Simulation summary

Crystal & Case & Functional & Remark & Reaction energy E_rxn, non-interacting separate adsorbates [eV] \\
\hline
elementary step CH₃CH₂I* ⟶ CH₂CH₂I* + H* on an Ir(111) surface precovered with hexafluoroacetylacetonate at 1.9 nm⁻² & 1.61 nm² cell, hfac: hexafluoroacetylacetonate & optB88-vdW//rev-vdW-DF2 & not checked against measurements & 0.13 \\
reaction BF* + H* → HF* + B* on Rh(100) & - & r²SCAN+rVV10//rev-vdW-DF2 & not checked against measurements & 1.44 \\